B3LYP-D4/C-PCM predicts that the first intermediate in the aqueous cleavage of the Si-N bond of Si(SiH3)2(NH2)-NHSiH3 (a cluster model of silicon-rich nitride) by HF with H3O⁺ (3 further explicit waters, etchant at 1 mol/L, its parts already together, associative path; at this point: adduct) has a Si–N distance to the leaving group of 1.762 Å, a Si-F bond length (entering group) of 1.793 Å and an angle between the newly bound group and the leaving group at the reaction center of 90 deg.
B3LYP-D4/C-PCM predicts that the first transition state (TS1) of Si–N bond cleavage by H2O, assisted by H3PO4, in the Si(OH)3-NHSi(CH3)3 cluster model of SiCN in water (3 further explicit waters, etchant at 1 mol/L, associative path; at this point: Si-O forms) has a Si–N distance to the leaving group of 1.869 Å, an imaginary frequency magnitude of 163 cm⁻¹, a Si-O distance (forming bond) of 2.298 Å and an entering group–reaction centre–leaving group angle of 173 deg.
B3LYP-D4/C-PCM predicts that the intermediate in the aqueous cleavage of the Si-N bond of Si(OPO(OH)2)(OH)2-NHSiH3 (a cluster model of nitride in phosphoric acid) by F⁻ with NH4⁺ (3 further explicit waters, etchant at 1 mol/L, its parts already together, associative path; at this point: adduct) has a Si–N distance to the leaving group of 1.975 Å, a Si-F bond length (entering group) of 1.703 Å and an angle between the newly bound group and the leaving group at the reaction center of 178 deg.